{"compound": "C2P2O6Te2", "space_group": "No. 15", "system": "at 6 GPa", "method": "HISS+SOC", "theoretical band gap [eV]": 2.9}